| formula | case | method | remark | result |
|---|---|---|---|---|
| Si(100)-(2×1), with one H on each dimer atom | surface Si atom (bonded to H and 2 Si, and to O of the adsorbate; 0.1 Å above the adsorbate-free surface's top heavy atom) beside reacted acetic acid (inserted into a surface Si-Si bond), coverage 0.85 per nm² | HSE06 ΔSCF on r2SCAN+rVV10 geometries | other products may be lower | BE(Si 2p3/2) relative to E_vac of the surface prior to adsorption (single-line experimental calibration) 105.05 eV; Si 2p3/2 binding energy shift relative to the substrate peak 1.13 eV |
| bare NiSi(010), in the setting Pnma, whose b is the shortest axis | surface Si atom (bonded to 4 Ni, and to B of the adsorbate; 0.1 Å above the adsorbate-free surface's top heavy atom) beside reacted BCl3 (split into BCl2 (on Ni and Si) and Cl (on Si)), coverage 0.89 per nm² | PBEsol ΔSCF on r2SCAN+rVV10 geometries | its lab check passed, but had no case like this; the thin slab distorts; the surface is metastable, as it has a lower form; other products may be lower | Si 2p3/2 core-electron binding energy (CEBE) from EF on a scale anchored to one measured line 99.05 eV; Si 2p3/2 binding energy shift relative to the substrate peak -0.71 eV |